Calculated properties

r2SCAN ΔSCF on HSE06 geometries predicts that a Zn atom (bonded to 4 O at 1.88 to 2.13 Å; 3.4 Å from the defect's centre; 4.0 Å into the amorphous InGaZn4O7 from the interface) at N on O's site with added H (charge +5; spin moment 1 μB; 6.7 Å into the amorphous InGaZn4O7 from the interface) in a stack of amorphous Al2O3 on amorphous InGaZn4O7 (remark: atoms' shifts narrowly missed their lab check; one small model of the interface; the mean of any spin-split line; includes a wider rearrangement of the stack; an unsure alignment; atoms move off their sites) has a Zn 2p chemical shift from the average binding energy in the bulk-like region of the amorphous InGaZn4O7 in the absence of the defect of 1.35 eV. HISS gives the (Hf(Si) + V(N)) complex in β-Si3N4 (on the N site with 3 Si neighbours at a mean 1.73 Å, net spin 0 μB at charge +1 and 1 μB at charge 0) (remark: such values missed their lab check) a lattice relaxation energy in charge state +1, starting from the relaxed structure of charge state 0 of 0.92 eV, a S (q = +1, from the q = 0 geometry) of 23, an effective phonon energy ħΩ in charge state +1, along the +1/0 configuration coordinate of 34 meV, a lattice relaxation energy in charge state 0, starting from the relaxed structure of charge state +1 of 0.97 eV, a S (q = 0, from the q = +1 geometry) of 23 and an effective phonon energy ħΩ in charge state 0, along the +1/0 configuration coordinate of 36 meV. r2SCAN with HSE06 band edges gives Bi on P's site in InAlP2 [P-4m2] (remark: not converged with the cell's size; spin-orbit coupling matters here, and is left out) an E(+/0) - E_VBM of 0.32 eV and an E_CBM - E(+/0) of 1.94 eV. RPBE//rev-vdW-DF2 predicts that the reaction Si3H8* → SiH3SiHSiH3* + H* on Si-terminated IrSi(011) (axes b < a < c) precovered with 5.1 F per nm² (1.57 nm² cell) (remark: not checked against measurements; an adsorbed state may be short-lived; it may split as it lands; a bond is so stretched that an adsorbate may be little more than its pieces) has a ΔE of reaction with adsorbates at infinite separation of -1.47 eV. DD-PBE0 gives amorphous InGaZnO4 with one O atom replaced by Cl (at an O site originally bonded to Zn at 1.91 Å, In at 2.16 Å, In at 2.16 Å, In at 2.29 Å) (remark: a learned potential made the glass; not checked against measurements; one site in one model) an O vacancy filling energy relative to ½Cl2 (q = 0 empty, q = +1 filled, EF at the CBM, negative if exothermic) of -0.94 eV and an O vacancy filling energy relative to ½Cl2 (q = +2 empty, q = +1 filled, EF at the CBM, negative if exothermic) of -2.66 eV. ωB97M(2) with measured sublimation enthalpies predicts that the reaction 1/2 [CoCl2]2(g) + 2/3 SiH3CH3(g) → Co(s) + 2/3 SiCl3CH3(g) + H2(g) (remark: the same calculation in ωB97M-V missed its lab check) has a ΔrH(298 K) of -1.90 eV. HSE06 hybrid DFT gives the (Sc(Al) + V(N)) complex in 2H-AlN (charge +2, spin 1/2, about Cs symmetry, nucleus: Al with 4 N at 1.88 to 1.93 Å, 5.36 Å from the atom with the most spin, mean of 2 alike) (remark: rough, as it's sensitive to the k-mesh; the isotropic part lacks core polarization) a ²⁷Al Fermi contact coupling A_iso of 12.2 MHz and a b(²⁷Al) = (A∥ − A_iso)/2 of 0.70 MHz. rev-vdW-DF2 predicts that an ordered monolayer of the silanetriol C4H12O3Si (O-H* + R-Si(OH)3 → O-Si(OH)2R* + H2O, R = butyl) on hydroxylated rutile SnO2(110), with 4.7 terminal OH and 4.7 bridging OH per nm² (3.11 molecules per nm², 2 per cell) (remark: this kind of calculation missed its lab check; sensitive to the slab's thickness; such changes were mostly too negative; the silanes aren't cross-linked; includes a rearrangement of the surface) has a ΔΦ (vacuum level shift, no band bending) of -0.05 eV. r2SCAN on HSE06 geometries gives the Pd(Si) defect in zincblende Si0.5Ge0.5 [No. 216] (an ordered alloy, charge +1, spin 1/2, about C3v symmetry, nucleus: Ge with 3 Si at 2.39 Å and 1 Pd at 2.43 Å, with the most spin) (remark: sensitive to the k-mesh; the isotropic part lacks core polarization) a ⁷³Ge isotropic HF parameter a of -44.2 MHz and a ⁷³Ge dipolar hyperfine constant T (A∥ = a_iso + 2T) of -13.3 MHz. LAK on r2SCAN geometries gives an O atom (bonded to 1 In and 3 Zn; 2.85 Å from the defect) at an O vacancy with one H 2.1 Å away (charge -1; as H on metal; the missing O was bonded to 2 In and 1 Ga; the metals nearest to the vacant site are Ga at 1.5 Å, In at 1.7 Å, In at 2.3 Å, Ga at 3.8 Å and In at 3.9 Å) in amorphous indium gallium zinc oxide with an atomic ratio of In:Ga:Zn = 2:1:1 (remark: such values missed their lab check; a learned potential made the glass; metals trap two of the electrons, and in HSE06 such forms are almost never as stable as charge +1) a ¹⁷O quadrupole coupling C_Q (eQV_zz/h) of 3.51 MHz. rev-vdW-DF2 gives the band of the C-O stretch of CO bonded to Ru (mixed with the C-O stretch of CO bonded to W; 2 modes per cell) at the reacting site after the step W(CO)5* → W(CO)4* + CO* (earlier: W(CO)6 dissociates at its bond to CO) on clean Ru(0001) surface (1.0 nm² cell) (remark: such values missed their lab check in r2SCAN+rVV10; the product may have lower forms) an intensity-weighted mean harmonic frequency of 1960 1/cm. r2SCAN+rVV10 predicts that Bi/Sc co-doped SrTiO3 perovskite (1 Bi replacing Sr and 1 Sc replacing Ti per 8 f.u.) (one quasi-random cell, stress-free, space group R3) (remark: not checked against measurements) has a Bi-site ECoN of 5.7, a maximum atomic displacement of Bi relative to its ideal position of 0.49 Å, a mean distance between titanium and its coordinating neighbours of 1.942 Å, a minimum Ti bond distance d_min of 1.856 Å, a Ti-site ECoN of 5.6 and a maximum atomic displacement of Ti relative to its ideal position of 0.16 Å.